Within rev-vdW-DF2, the band of the O-H stretch of hydrogen-bonded OH bonded to Al and Hf (one mode per cell) at the reacting site after the step O-H* + Hf(NMe2)4 → O-Hf(NMe2)3* + HNMe2 on AlN(10-10), with one OH on each top Al and one H on each top N (0.9 nm² cell) (remark: not checked against measurements; the product may have lower forms) is found to have an IR intensity per cell with the field normal to the surface of 0.1 km/mol.
Within HSE06, Au substituting for In in bixbyite In$_{2}$O$_{3}$ (No. 206) (charge +1, spin 1/2, on the In site with 6 O at a mean 2.18 Å, about Ci symmetry, nucleus: In with 6 O at 2.12 to 2.27 Å, 3.35 Å from the atom with the most spin, mean of 2 alike) (remark: this charge is never the stable one; the isotropic part lacks core polarization) is found to have a principal ¹¹⁵In hyperfine coupling constant of smallest magnitude of -10.5 MHz, an A(¹¹⁵In) principal value (second largest in magnitude) of -10.8 MHz and a principal ¹¹⁵In hyperfine coupling constant of largest magnitude of -10.8 MHz.
Ag at a substitutional site in Ge (most stable geometry for each charge state) was studied in HSE06 (remark: the spin is unsure), where its relaxation volume in charge state 0 equals 6.7 Å³, its slope of the defect formation energy versus biaxial strain in the (001) plane (tensile positive) for charge state 0 equals -39 meV/% and its formation energy change per unit tensile strain under [110] uniaxial stress, defect charge 0 equals -19 meV/%.
diffusion of N toward the bulk at the Al/Ni-terminated NiAl(110) surface (10.0 N/nm² (7/cell), weakest-bound adatom, surface → subsurface (≤ 2.15 Å deep), most stable site of each, rest on the surface) was studied in r2SCAN+rVV10 on rescaled rev-vdW-DF2 geometries (remark: not checked against measurements; the layer reconstructs the surface, and other reconstructions may be lower; metastable, as a structure with a displaced host atom lies over 1 eV lower), where its overall energy barrier without zero-point correction equals 1.78 eV.
the precursor complex in the gas-phase ligand metathesis of ScBr$_{3}$ with In(CH$_{3}$)$_{3}$ giving Sc(CH$_{3}$)Br$_{2}$ and In(CH$_{3}$)$_{2}$Br (spin-zero state) was studied in ωB97X-D3(BJ), where its entropy relative to the separated reactants at 298 K and 1 bar equals -161.7 J/(mol K) and its sum of Hirshfeld atomic charges Σq over the fragment from reactant 1 equals -0.32 e.
Within r2SCAN ΔSCF on r2SCAN+rVV10 geometries, a surface Ti atom (bonded to 5 O, and to O of the adsorbate; 1.3 Å below the adsorbate-free surface's top heavy atom) beside reacted MoO2Cl2 (split into ClMoO2 (on O and Ti) and Cl (on Ti)) on clean (110) face of TiO$_{2}$ in the rutile structure (surface coverage 0.87 nm⁻²) (remark: its lab check passed, but had no case like this; its calibration, in a metal, may not carry over; other products may be lower; less sure for a transition metal in a compound) is found to have a binding energy E$_{b}$ of the titanium 2p3/2 level with respect to the vacuum level of the surface without adsorbates (calibrated to one measured line) of 464.08 eV.
Within PBEsol, the band of the symmetric Si-C stretch of CH3 bonded to Si (one mode per cell) at the reacting site after the step O-H* + SiMe3(NMe2) → O-SiMe3* + HNMe2 on TiN(111) capped by a complete O layer occupying the sites the next N layer would take, one O in three bearing H (in-plane cell area of 0.9 nm²) (remark: an idealized termination; the product may have lower forms) is found to have an average length of the bonds undergoing the stretching vibration of 1.865 angstrom.
aniline adsorbed on chlorinated α-Al2O3(0001), with 5.1 terminal Cl and 5.1 bridging OH per nm² (non-dissociative adsorption, θ = 0.73 nm⁻²) was studied in r2SCAN+rVV10 (remark: not checked against measurements; distant slab atoms move, so it may depend on the cell's size; at best metastable, as a reacted form is lower in r2SCAN+rVV10), where its binding energy to the surface (negative if bound) equals -0.87 eV.
Ti substituting for Hf paired with an O self-interstitial in m-HfO$_{2}$ (defect charge +1, electron spin 1/2, point symmetry ~C1) was studied in DD-PBE0 on HSE06 geometries, where its N↑ − N↓ summed over all Hf atoms equals -0.02 electrons, its N↑ − N↓ summed over all O atoms equals 1.03 electrons and its N↑ − N↓ summed over all Ti atoms equals -0.01 electrons.
Within HSE06, interstitial O near the interface of SiO2 on the polar faces of 4H-SiC (4.9 Å into the 4H-SiC from interface 2, the C face, (000-1), of 4H-SiC against SiO2, bonded to 1 C + 2 Si at charge +2, bonded to 3 Si at charge -2) (remark: one site in one model; one charge is only metastable; this method missed its lab check) is found to have a (0/-1) charge transition level above the VBM of amorphous SiO$_{2}$ of 5.85 eV and a trap level (0/-1) below E$_{C}$ of a-SiO$_{2}$ of 1.62 eV.
The recoil ejection of H from the surface of Si(111), with one H on each top Si atom, then modified (added HCl: 1.7 per nm²) (kick along the outward normal to the H atom, which has 1 H-Si bond to the surface and is outermost, 1.15 nm² cell at 0 K) was studied in r²SCAN (remark: Bader's method divides the host's own bonds unreliably), where its pre-recoil average Bader net charge of the silicon atoms bonded to it equals 1.37 e.
Ti on Ga's site next to a vacancy of O in beta-Ga2O3 (C2/m) (on the Ga site with 6 O neighbours at a mean 2.00 Å and the O site with 3 Ga neighbours at a mean 1.87 Å, net spin 1 μB at charge +2 and 0 μB at charge +1, in a metastable form at charge +2) was studied in DD-r2SCAN (remark: one charge is never the lowest (negative U); the pair isn't bound at some charges), where its ε(+/2+) − E$_{v}$ equals 2.44 eV and its E$_{c}$ − ε(+/2+) equals 3.10 eV.